Computed values

Calculations on Mg2Si (Fm-3m) (+2.4% uniaxial strain along [111], other dimensions held) with PET-MAD-S 1.6 (machine-learned potential) yield a lowest optical phonon at the zone centre (negative if imaginary) of 251.2 cm⁻¹.
Calculations on orthorhombic AlGdPd (Pnma, #62) with PET-OMat-S (machine-learned potential) yield a lowest optical phonon at the zone centre (negative if imaginary) of 58.37 cm⁻¹.
With PET-OMat-S+D3(BJ) (machine-learned potential), we obtain for wurtzite InSb a lowest optical phonon at the zone centre (negative if imaginary) of 20.92 cm⁻¹.
Calculations on gamma-HZr (+1.6% isotropic strain within the (001) plane) with r2SCAN yield a lowest optical phonon at the zone centre (negative if imaginary) of 149.4 cm⁻¹.